{"compound": "KLi₂BN₂", "space_group": "I4/mmm", "system": "under biaxial strain of +1% in the (110) plane", "method": "LDA", "strain normal to the (110) plane [%]": -0.310}
{"compound": "CuMnSb", "space_group": "I4̄m2", "system": "under biaxial strain of +0.75% in the (110) plane", "method": "PBEsol", "strain normal to the (110) plane [%]": -0.944}
{"compound": "K₂TaNbO₆", "space_group": "P4/mmm", "system": "under biaxial strain of +1% in the (110) plane", "method": "PBEsol", "strain normal to the (110) plane [%]": -0.659}
{"compound": "Ruddlesden-Popper Sr2TiO4", "space_group": "I4/mmm", "system": "-2% biaxial strain in the (110) plane", "method": "PBE", "strain normal to the (110) plane [%]": 1.363}
{"compound": "HfTa₂NbC₄", "space_group": "I4/mmm", "system": "under biaxial strain of +0.75% in the (110) plane", "method": "PBEsol", "strain normal to the (110) plane [%]": -0.408}
{"compound": "FeCo₆Pt", "space_group": "P4/mmm", "system": "under biaxial strain of +1.5% in the (110) plane", "method": "PBEsol", "strain normal to the (110) plane [%]": -1.023}
{"compound": "cristobalite-type boron arsenate", "system": "under biaxial strain of +0.75% in the (110) plane", "method": "PBEsol", "strain normal to the (110) plane [%]": -0.526}
{"compound": "Rb2CaH4", "space_group": "I4/mmm", "system": "-1% biaxial strain in the (110) plane", "method": "r2SCAN", "strain normal to the (110) plane [%]": 0.486}